Simulation summary

Cs2VBr5Cl in Fmm2
functional: r²SCAN+U+rVV10
shortest V–Cl distance: 2.30 Å
shortest V–Br distance: 2.49 Å
shortest Cs–Br distance: 3.70 Å

Ca1 Co1 Ga5 in P4/mmm
functional: r²SCAN
EFG tensor eigenvalue V$_{zz}$ for Ca: 0.19 ×10²¹ V/m²
Ca quadrupolar asymmetry parameter η$_{Q}$: 0.00
magnitude of the Ca quadrupole coupling constant: 0.184 MHz
highest zero-field quadrupole resonance frequency of the Ca nuclei: 0.039 MHz
EFG tensor eigenvalue V$_{zz}$ for Co: -0.97 ×10²¹ V/m²
Co quadrupolar asymmetry parameter η$_{Q}$: 0.00

YMo2Si2C in P4/mmm
functional: r²SCAN
unscreened Drude plasma frequency ħω_p: 3.99 eV
lowest principal unscreened plasma frequency: 3.88 eV
lowest volume plasmon energy E$_{p}$: 18.08 eV
solar absorptance of an opaque sample: 44 %
visible transmittance T$_{vis}$ at a film thickness of 10 nm: 23 %
hyperbolic spectral bandwidth Δ(ħω): 0.00 eV

Ag7 Cu2 in I4/mmm
functional: r²SCAN
ε′(633 nm): -15
imaginary relative permittivity (2nk) at 633 nm: 1.9

Al2 Ca1 Cu3 in Cmmm
functional: r²SCAN
maximum ρλ over the transport axes: 13.9 ×10⁻¹⁶ Ω m²

CuCr4S8 in F-43m
functional: r²SCAN
elastic stiffness constant C$_{11}$: 113 GPa
elastic stiffness constant C$_{12}$: 48.8 GPa
elastic stiffness constant C$_{44}$: 39.7 GPa

Cu2 La1 Ni3 in Cmmm
functional: r²SCAN
volume per atom: 14.4 A^3/atom

La6 S3 Sb2 Te1 in C2/m
functional: r²SCAN+rVV10
absorption cross section per unit volume of a small sphere in water from 400 to 700 nm: 14 μm²/μm³
absorption cross section per unit volume of a small sphere in water from 700 to 1350 nm: 17 μm²/μm³

TlScP2S7 in C2
functional: HSE
calculated direct gap E$_{g}$^dir: 3.03 eV
calculated band gap with SOC: 2.89 eV
calculated direct band gap with SOC: 3.01 eV

P2 S1 Sc4 Se1 in I$\bar{4}$m2
functional: r²SCAN
L*: 57
redness (a*): -3
CIELAB b*: -6
CIELAB chroma C*: 7

Cu1 S4 Sc2 Tl1 in Cmcm
functional: r²SCAN shifted to the HSE06 gap
refractive index at 589 nm for light polarized along a: 3.15
refractive index along the b axis at 589 nm: 3.01
refractive index for 589 nm light polarised parallel to the c-axis: 3.24

ThCr2Si2-type BaRu$_{2}$As$_{2}$
functional: r²SCAN
bulk modulus B$_{0}$: 85 GPa

Ba1 Eu1 Mn1 S3 in Cmcm
functional: r²SCAN+rVV10
barium 5d density of states at the Fermi energy per eV per barium atom: 0.018
europium 5d density of states at the Fermi energy per eV per europium atom: 0.045
europium 4f density of states at the Fermi energy per eV per europium atom: 1.27
manganese 3d density of states at the Fermi energy per eV per manganese atom: 0.057
sulfur 3p density of states at the Fermi energy per eV per sulfur atom: 0.009

Cd1 K2 Rb2 Sb2 in R$\bar{3}$m
functional: r²SCAN+rVV10
valence-band separation E$_{v1}$ − E$_{v2}$: 0.00 eV

Hf1 In1 Mn1 S3 in Cmcm
functional: HSE
calculated band gap: 0.00 eV

Li1 Nd1 Sn1 in P6$_{3}$mc
functional: r²SCAN
Nd 5d orbital occupancy per atom: 2.1
centre of gravity of the occupied Nd 5d states with respect to the Fermi energy: -1.61 eV
Sn 5s orbital occupancy per atom: 1.4
centre of gravity of the occupied Sn 5s states with respect to the Fermi energy: -6.96 eV
Sn 5p orbital occupancy per atom: 3.4
centre of gravity of the occupied Sn 5p states with respect to the Fermi energy: -1.52 eV

ZnHf3N2 in P63/mmc
functional: r²SCAN
magnitude of the N quadrupole coupling constant: 0.121 MHz
highest zero-field quadrupole resonance frequency of the N nuclei: 0.090 MHz

Ag2 Mg9 Sr3 in Immm
functional: r²SCAN
interband ε$_{2}$ at 3 eV: 4.5
interband ε$_{2}$ at 5 eV: 2.1

F6 Li1 Ni1 Tl1 in P4$_{2}$nm
functional: HSE
calculated direct gap E$_{g}$^dir: 3.83 eV
calculated band gap with SOC: 3.80 eV

Ta3Te4Se2 in P3m1
functional: r²SCAN+rVV10
calculated band gap with SOC: 0.00 eV

F12 Na1 Rb2 Ti3 in P2$_{1}$/m
functional: r²SCAN+U
formation energy from the elements: -3.54 eV/atom

Bi2 Pu1 S6 Tl3 in C2/m
functional: r²SCAN+rVV10
volume per atom: 26.9 A^3/atom

Br2 Gd1 La1 O2 in P4mm
functional: r²SCAN+rVV10
magnitude of the Gd quadrupole coupling constant: 577 MHz
highest zero-field quadrupole resonance frequency of the Gd nuclei: 288 MHz
EFG tensor eigenvalue V$_{zz}$ for O: -1.13 ×10²¹ V/m²
O quadrupolar asymmetry parameter η$_{Q}$: 0.44
magnitude of the O quadrupole coupling constant: 0.699 MHz
highest zero-field quadrupole resonance frequency of the O nuclei: 0.202 MHz

magnesium hexafluorostannate (MgSnF$_{6}$) in P312
functional: r²SCAN
hole effective mass in the ab plane: 8.6 m0
m*$_{h}$,∥c: 13 m0

Bi2 Hf6 Mn1 in P$\bar{6}$2m
functional: r²SCAN
average Bader charge of Hf: 0.88 e
average Bader charge of Mn: -1.90 e
average Bader charge of Bi: -1.68 e

Pd7Pt3Cu2 in P2/m
functional: r²SCAN
formation energy from the elements: 0.01 eV/atom

Ge1 Ni6 Zn2 in P$\bar{6}$2m
functional: r²SCAN
EFG tensor eigenvalue V$_{zz}$ for Zn: 4.95 ×10²¹ V/m²
Zn quadrupolar asymmetry parameter η$_{Q}$: 0.00
magnitude of the Zn quadrupole coupling constant: 14.6 MHz
highest zero-field quadrupole resonance frequency of the Zn nuclei: 4.38 MHz
EFG tensor eigenvalue V$_{zz}$ for Ge: 8.62 ×10²¹ V/m²
Ge quadrupolar asymmetry parameter η$_{Q}$: 0.00

PbPtO2 in Imma
functional: r²SCAN shifted to the HSE06 gap+SOC
n(0): 3.08
electronic part of the relative permittivity (ε$_{el}$): 9.47
RI at 589 nm: 3.41
long-wavelength Δn: 0.090
birefringence Δn at 589 nm: 0.598
direct absorption edge (α = 1 μm⁻¹): 0.81 eV

TmTiGe in P4/nmm
functional: r²SCAN
thulium 5d density of states at the Fermi energy per eV per thulium atom: 0.52
titanium 3d density of states at the Fermi energy per eV per titanium atom: 0.49
germanium 4s density of states at the Fermi energy per eV per germanium atom: 0.006
germanium 4p density of states at the Fermi energy per eV per germanium atom: 0.093

Y2Se2S in Immm
functional: r²SCAN+rVV10 shifted to the HSE06 gap
n(0): 2.49
electronic part of the relative permittivity (ε$_{el}$): 6.19
RI at 589 nm: 2.71
long-wavelength Δn: 0.070
birefringence Δn at 589 nm: 0.119
direct absorption edge (α = 1 μm⁻¹): 2.52 eV

MgGe2Br6 in C2/m
functional: r²SCAN+rVV10 shifted to the HSE06 gap
n(0): 2.24
electronic part of the relative permittivity (ε$_{el}$): 5.02
RI at 589 nm: 2.36
long-wavelength Δn: 0.090
birefringence Δn at 589 nm: 0.106
ν$_{d}$: 14

Ag1 Al1 Ni6 in P4/mmm
functional: r²SCAN
shortest Ni–Al distance: 2.48 Å
minimum Ni–Ni interatomic distance: 2.48 Å
shortest Ni–Ag distance: 2.54 Å